Computed values

We ran r²SCAN on SrCuAl (#129) and found that its imaginary dielectric function ε2 (interband only) at 3 eV is 4.5 and its imaginary dielectric function ε2 (interband only) at 5 eV is 4.4.

We ran r²SCAN on Au5ZnSn (#123) and found that its imaginary dielectric function ε2 (interband only) at 0.5 eV is 82, its imaginary dielectric function ε2 (interband only) at 0.75 eV is 50, its imaginary dielectric function ε2 (interband only) at 1 eV is 44, its imaginary dielectric function ε2 (interband only) at 1.25 eV is 36, its imaginary dielectric function ε2 (interband only) at 1.5 eV is 25 and its imaginary dielectric function ε2 (interband only) at 2 eV is 13.

We ran r2SCAN+rVV10 on Bi3Te4 (#166) and found that its imaginary dielectric function ε2 (interband only) at 0.5 eV is 75, its imaginary dielectric function ε2 (interband only) at 0.75 eV is 31, its imaginary dielectric function ε2 (interband only) at 1 eV is 14, its imaginary dielectric function ε2 (interband only) at 1.25 eV is 9.4, its imaginary dielectric function ε2 (interband only) at 1.5 eV is 27 and its imaginary dielectric function ε2 (interband only) at 2 eV is 58.

When KCuTeSe3 (#11) is calculated with r2SCAN+rVV10, the imaginary dielectric function ε2 (interband only) at 3 eV is 13 and the imaginary dielectric function ε2 (interband only) at 5 eV is 4.3.

We ran r²SCAN on FePt2 (#139) and found that its imaginary dielectric function ε2 (interband only) at 3 eV is 15 and its imaginary dielectric function ε2 (interband only) at 5 eV is 6.6.

When Ni2Al5 (#194) is calculated with r²SCAN, the imaginary dielectric function ε2 (interband only) at 0.5 eV is 102, the imaginary dielectric function ε2 (interband only) at 0.75 eV is 58, the imaginary dielectric function ε2 (interband only) at 1 eV is 36, the imaginary dielectric function ε2 (interband only) at 1.25 eV is 31, the imaginary dielectric function ε2 (interband only) at 1.5 eV is 27 and the imaginary dielectric function ε2 (interband only) at 2 eV is 33.

When Sc6O5N (#12) is calculated with r²SCAN, the imaginary dielectric function ε2 (interband only) at 0.5 eV is 106, the imaginary dielectric function ε2 (interband only) at 0.75 eV is 43, the imaginary dielectric function ε2 (interband only) at 1 eV is 14, the imaginary dielectric function ε2 (interband only) at 1.25 eV is 6.9, the imaginary dielectric function ε2 (interband only) at 1.5 eV is 4.1 and the imaginary dielectric function ε2 (interband only) at 2 eV is 1.9.

We ran r²SCAN on V4InC3 (#194) and found that its imaginary dielectric function ε2 (interband only) at 3 eV is 18 and its imaginary dielectric function ε2 (interband only) at 5 eV is 14.

We ran r²SCAN on Au2Zn2Sn (#127) and found that its imaginary dielectric function ε2 (interband only) at 3 eV is 7.1 and its imaginary dielectric function ε2 (interband only) at 5 eV is 3.6.

We ran r²SCAN on Sr2Ag3Sn6 (P-62m) and found that its imaginary dielectric function ε2 (interband only) at 0.5 eV is 87, its imaginary dielectric function ε2 (interband only) at 0.75 eV is 66, its imaginary dielectric function ε2 (interband only) at 1 eV is 36, its imaginary dielectric function ε2 (interband only) at 1.25 eV is 27, its imaginary dielectric function ε2 (interband only) at 1.5 eV is 29 and its imaginary dielectric function ε2 (interband only) at 2 eV is 23.

When Sr2AgO2F2 (#139) is calculated with r²SCAN, the imaginary dielectric function ε2 (interband only) at 0.5 eV is 0.00, the imaginary dielectric function ε2 (interband only) at 0.75 eV is 0.00, the imaginary dielectric function ε2 (interband only) at 1 eV is 0.00, the imaginary dielectric function ε2 (interband only) at 1.25 eV is 0.01, the imaginary dielectric function ε2 (interband only) at 1.5 eV is 0.10 and the imaginary dielectric function ε2 (interband only) at 2 eV is 0.12.

We ran r²SCAN on ScZrCo2 (#225) and found that its imaginary dielectric function ε2 (interband only) at 3 eV is 19 and its imaginary dielectric function ε2 (interband only) at 5 eV is 11.

When Pd3InSb2 (#11) is calculated with r²SCAN, the imaginary dielectric function ε2 (interband only) at 0.5 eV is 78, the imaginary dielectric function ε2 (interband only) at 0.75 eV is 55, the imaginary dielectric function ε2 (interband only) at 1 eV is 40, the imaginary dielectric function ε2 (interband only) at 1.25 eV is 29, the imaginary dielectric function ε2 (interband only) at 1.5 eV is 30 and the imaginary dielectric function ε2 (interband only) at 2 eV is 22.

We ran r²SCAN on Sc2Pt (#62) and found that its imaginary dielectric function ε2 (interband only) at 0.5 eV is 69, its imaginary dielectric function ε2 (interband only) at 0.75 eV is 35, its imaginary dielectric function ε2 (interband only) at 1 eV is 21, its imaginary dielectric function ε2 (interband only) at 1.25 eV is 17, its imaginary dielectric function ε2 (interband only) at 1.5 eV is 19 and its imaginary dielectric function ε2 (interband only) at 2 eV is 18.

We ran r²SCAN on Sr2Pd5Ga4 (#69) and found that its imaginary dielectric function ε2 (interband only) at 3 eV is 6.3 and its imaginary dielectric function ε2 (interband only) at 5 eV is 4.9.

We ran r²SCAN on Ti2MnFe (P4/mmm) and found that its imaginary dielectric function ε2 (interband only) at 3 eV is 19 and its imaginary dielectric function ε2 (interband only) at 5 eV is 9.5.